Computed values

InNiIrMn [F-43m, No. 216]
functional: revTPSS
electronic DOS in a window of about ±0.2 eV centered on the Fermi energy: 0.567 states/eV per atom
average Fermi velocity: 4.132 10⁵ m/s
spin polarisation in the vicinity of the Fermi level: -21.00 %
largest local magnetic moment (spin contribution): 3.597 μ_B

PbZnPAs [R3m, No. 160]
functional: PBE
enthalpy of formation: 0.0 eV atom⁻¹

AlGa3O6 [Cm, No. 8], strained +3% in shear between [100] and [010]
functional: PBE
energy difference ΔE with respect to the unstrained lattice: 2.872 meV per atom
shearing stress (τ): 2.902 GPa

BiTaNa2O6 [P4/mmm, No. 123], +1% strain applied along the [100] axis
functional: PBE
energy difference ΔE with respect to the unstrained lattice: 1.199 meV per atom
uniaxial stress (+ tensile, − compressive): 3.028 GPa